We ran r2SCAN+rVV10 on In on Mo's site in free-standing monolayer 2H-MoS2 (remark: not checked against measurements) and found that its formation energy when neutral (from solid In and bcc Mo) is 5.13 eV.

When Nb_Hf defect in a free-standing 1T-HfS₂ monolayer is calculated with DFT-HSE06 (remark: not checked against measurements), the formation energy when neutral (from bcc Nb and hcp Hf) is 2.37 eV.

We ran rev-vdW-DF2 on Ge on Se's site in free-standing monolayer InSe (remark: a lower bound, as the guest's own compounds aren't counted; not checked against measurements) and found that its formation energy when neutral (In-rich, with Ge from diamond-structure Ge) is 1.68 eV and its formation energy when neutral (Se-rich, with Ge from diamond-structure Ge) is 2.56 eV.

We ran r2SCAN+rVV10 on S-substitutional Ge in freestanding ML 2H-WS₂ (remark: not checked against measurements) and found that its formation energy when neutral (from diamond-structure Ge and α-S) is 3.80 eV.

When freestanding monolayer 2H-WSe₂ with NO at the Se site is calculated with DFT-HSE06 (remark: not checked against measurements), the formation energy when neutral (from N2 gas, O2 gas and solid Se) is 1.54 eV.

We ran DFT-HSE06 on Ga-for-S substitution in a freestanding monolayer of GaS (remark: not checked against measurements) and found that its formation energy when neutral (from solid Ga and α-S) is 3.90 eV, its formation energy when neutral (Ga-rich) is 2.35 eV and its formation energy when neutral (S-rich) is 5.45 eV.

We ran DFT-HSE06 on the O_Se/V_Se complex (vacancy on the opposite side of the layer) in free-standing monolayer 2H-MoSe₂ (remark: a lower bound, as the guest's own compounds aren't counted; not checked against measurements) and found that its formation energy when neutral (Mo-rich, with O from O2 gas) is -0.84 eV and its formation energy when neutral (Se-rich, with O from O2 gas) is 1.47 eV.

When vanadium on Mo's site beside an adatom of H in free-standing monolayer 2H-MoTe2 is calculated with DFT-HSE06 (remark: the same atoms are lower as another defect; a hybrid suits the metal reservoir poorly; a lower bound, as the guest's own compounds aren't counted; not checked against measurements), the formation energy when neutral (Mo-rich, with V from bcc V and H from H2 gas) is 0.60 eV and the formation energy when neutral (Te-rich, with V from bcc V and H from H2 gas) is -0.40 eV.

When In-for-Sn substitution in a freestanding monolayer of SnO is calculated with rev-vdW-DF2 (remark: a lower bound, as the guest's own compounds aren't counted; not checked against measurements), the formation energy when neutral (Sn-rich, with In from solid In) is 0.95 eV and the formation energy when neutral (O-rich, with In from solid In) is -1.67 eV.

We ran rev-vdW-DF2 on Se_Pd point defect in a free-standing Cairo-pentagonal PdSe₂ monolayer (remark: not checked against measurements) and found that its formation energy when neutral (from solid Se and fcc Pd) is 1.15 eV, its formation energy when neutral (Se-rich) is 0.77 eV and its formation energy when neutral (Pd-rich) is 1.34 eV.

When In-for-B substitution in a suspended h-BN monolayer is calculated with r2SCAN+rVV10 (remark: depends on the cell's size; a lower bound, as the guest's own compounds aren't counted; not checked against measurements), the formation energy when neutral (B-rich, with In from solid In) is 6.74 eV and the formation energy when neutral (N-rich, with In from solid In) is 4.05 eV.

When Mo on Hf's site in free-standing monolayer 1T-HfSe2 is calculated with DFT-HSE06 (remark: depends on the cell's size; a lower bound, as the guest's own compounds aren't counted; not checked against measurements), the formation energy when neutral (Hf-rich, with Mo from bcc Mo) is 3.78 eV and the formation energy when neutral (Se-rich, with Mo from bcc Mo) is -0.87 eV.

We ran rev-vdW-DF2 on a single O adatom on a suspended Sb monolayer with the buckled hexagonal structure (remark: depends on the cell's size; not checked against measurements) and found that its formation energy when neutral (from O2 gas) is -1.48 eV.

When S at the P site of monolayer black phosphorus (free-standing) is calculated with DFT-HSE06 (remark: not checked against measurements), the formation energy when neutral (from α-S and black P) is 0.93 eV and the formation energy when neutral (with P from the monolayer itself and the rest from the elements) is 0.94 eV.

When Se on Ga's site in free-standing monolayer GaSe is calculated with r2SCAN+rVV10 (remark: not checked against measurements), the formation energy when neutral (from solid Se and solid Ga) is 2.89 eV, the formation energy when neutral (Ga-rich) is 4.15 eV and the formation energy when neutral (Se-rich) is 1.63 eV.

We ran r2SCAN+rVV10 on H adatom on freestanding monolayer 1T-ZrSe₂ (remark: depends on the cell's size; not checked against measurements) and found that its formation energy when neutral (from H2 gas) is 0.92 eV.